- FeMoP (space group Pnma): DFT (r2SCAN) formation energy per atom -0.46 eV/atom